Calculated properties

Q: What does DFT-PBEsol give for rhombohedral Sc4RhPd2Ga (space group R-3m)?
A: The energy of formation is -0.8 eV/atom.

Q: What does HSE06+D3 give for monoclinic TeAsBr (space group P21/m)?
A: The bulk modulus is 17 GPa.

Task: estimate the PET-MAD-S 1.6 (machine-learned potential) result for monoclinic Ge2BiSbS6 (space group Cm) (remark: without LO-TO splitting).
Answer: top optical phonon 471 cm-1

Task: estimate the PET-OMat-S (machine-learned potential) result for hexagonal RhGa2Al6 (space group P-62m).
Answer: bulk modulus 84 GPa

Q: What does DFT-r2SCAN give for trigonal HfV8Mo2W (space group P3m1) (external pressure of 2.5 GPa)?
A: The calculated band gap is 0.0 eV.

Q: What does r2SCAN+D3(BJ) give for monoclinic WSSe (space group Cm)?
A: The density is 8.451 g/cm³, the mean distance to the nearest neighbour is 2.443 Å, the lattice constant a is 12.94 Å, the lattice constant b is 3.236 Å, the lattice constant c is 9.794 Å and the β of the conventional cell is 122.0 °.

Task: estimate the DFT-r2SCAN result for tetragonal Cu3CS4 (space group I-42m) (+1% uniaxial deformation along [001]) (remark: doubtful: the average over energy may be far from the value at the Fermi level itself, and can even change the other way).
Answer: density of states within about 0.2 eV of the Fermi level 0.628 states/eV per atom

Q: What does DFT-r2SCAN give for tetragonal Ag4CuAl5 (space group P4/mmm) (remark: doubtful: two programs disagree under PBEsol)?
A: The refractive index at 193 nm is 0.941.

Q: What does PBEsol+DMFT give for tetragonal V2PdAg (space group P4/mmm)?
A: The largest lasting moment of a d shell in the paramagnet is 0.856 μB, the largest instantaneous moment of a d shell is 2.188 μB and the mass enhancement of the quasiparticles is 1.782.

Task: estimate the DFT-HSE06 result for monoclinic PbGe2Br6 (space group C2/m).
Answer: calculated smallest direct gap 3.054 eV and median energy of the optical transitions 5.950 eV

Task: estimate the DFT (LDA) result for tetragonal RePt6Zn (space group P4/mmm) (remark: doubtful: it includes the strain energy of another functional's geometry).
Answer: energy of formation -0.2 eV/atom

Task: estimate the DFT-r2SCAN result for tetragonal Ta5Nb4 (space group I4/mmm) (+1.5% uniaxial deformation along [001]).
Answer: calculated band gap 0.0 eV

Q: What does DFT (LDA) give for trigonal NbSn4S8Se2 (space group P3m1)?
A: The density of states within about 0.4 eV of the Fermi level is 0.180 states/eV per atom.

Q: What does DFT-PBEsol give for monoclinic SrSn5Te6 (space group C2/m)?
A: The volume is 32 Å³/atom.

Task: estimate the DFT-HSE06 result for orthorhombic BaCu2SnS4 (space group I222) (external pressure of 1 GPa).
Answer: volume 24 Å³/atom

Q: What does PET-OMat-S (machine-learned potential) give for orthorhombic NiTa2O6 (space group Cmmm) (remark: not the ground state)?
A: The bulk modulus is 183 GPa.

Q: What does DFT-PBEsol give for tetragonal MgHf2Ni9 (space group P4/mmm) ((001) plane strained biaxially by +2.4%)?
A: The net moment is 0.1 μB/atom.

Q: What does MACE-MPA-0 (machine-learned potential) give for monoclinic Cu2HgAl2S5 (space group Cm)?
A: The energy of formation is -0.7 eV/atom.

Task: estimate the PBEsol+DMFT result for BaCaRu2O6 (space group Pmn21) (at 5 GPa).
Answer: largest lasting moment of a d shell in the paramagnet 1.120 μB, largest instantaneous moment of a d shell 1.819 μB and mass enhancement of the quasiparticles 2.319

Q: What does rVV10 give for C22H14N2 (space group P21/c) (at 3 GPa)?
A: The lowest optical phonon at the zone centre (negative if imaginary) is 52.12 cm⁻¹.

Q: What does DFT-r2SCAN give for tetragonal Ta3Bi4 (space group I4/mmm)?
A: The density is 12.35 g/cm³, the mean distance to the nearest neighbour is 2.982 Å, the lattice constant a is 3.463 Å, the lattice constant c is 30.92 Å and the mean distance from the Bi site to its 14 nearest neighbours is 3.647 Å.

Task: estimate the DFT (LDA) result for orthorhombic Co5Al6 (space group Immm).
Answer: density of states within about 0.4 eV of the Fermi level 0.468 states/eV per atom

Q: What does DFT-HSE06 give for orthorhombic ordered Cd0.5Hg0.5Se0.5Te0.5 (space group Pmm2)?
A: The calculated smallest direct gap is 0.493 eV.

Task: estimate the DFT-HSE06 result for monoclinic Sc2IrNi2Pt (space group C2/c) (remark: doubtful: it includes the strain energy of another functional's geometry).
Answer: energy of formation -0.8 eV/atom